Computed values

DFT-r2SCAN run on hexagonal Mg3BN3, +1.5% equibiaxial strain in (0001), other strain components zero finished: energy relative to the unstrained cell = 4.223 meV/atom, mean in-plane stress, positive in tension = 3.516 GPa
M06-SX run on ordered AlAs0.5Sb0.5 in Pmm2, orthorhombic finished: theoretical smallest direct gap = 1.206 eV
PET-MAD-S 1.6 (machine-learned potential) run on C54 TiGe2 in Fddd, orthorhombic, +1% isotropic strain within the (001) plane finished: energy relative to the unstrained cell = 1.311 meV/atom, mean in-plane stress, positive in tension = 1.335 GPa
DFT-HSE06 run on ZnTeO4 in P2/c, monoclinic (remark: doubtful: two programs disagree under PBEsol) finished: theoretical band gap = 2.92 eV
r2SCAN-L run on AgSb in I4_1/amd, tetragonal finished: volume = 23.0 Å³/atom
DFT-PBEsol run on RbTlI2O6 in Pm, monoclinic finished: transverse speed of sound in a polycrystal = 1.659 km/s, elastic Debye temperature = 210.1 K
r2SCAN+D3(BJ) run on InGeTe3 in P-31m, trigonal finished: density = 5.892 g/cm³, mean distance to the nearest neighbour = 2.659 Å, lattice constant a = 7.211 Å, lattice constant c = 7.138 Å, mean distance from the Te site to its first shell of neighbours = 2.601 Å
PET-OMat-S (machine-learned potential) run on Li2SrTe2 in P-3m1, trigonal (remark: without LO-TO splitting) finished: highest zone-center phonon frequency = 308 cm-1
DFT-HSE06 run on Mg3VO4 in P2/c, monoclinic, -1.2% isotropic strain within the (100) plane finished: theoretical smallest direct gap = 3.500 eV, largest spin moment on one atom = 2.328 μB, energy relative to the unstrained cell = 3.278 meV/atom, mean in-plane stress, positive in tension = -4.718 GPa
PET-OMat-S (machine-learned potential) run on GaAl3P2Sb2 in Cm finished: shear modulus (Hill average) = 36.27 GPa, Young's modulus (Hill average) = 90.74 GPa, Poisson's ratio (Hill average) = 0.251, Vickers hardness (empirical estimate) = 5.477 GPa, longitudinal speed of sound in a polycrystal = 5.376 km/s, transverse speed of sound in a polycrystal = 3.101 km/s
DFT-r2SCAN run on MgCu2Ga in P4/mmm, tetragonal finished: formation energy = -0.09 eV/atom
DFT-HSE06 run on SrCa5P3At3 in Cm, monoclinic, under 1.5 GPa pressure finished: theoretical smallest direct gap = 2.694 eV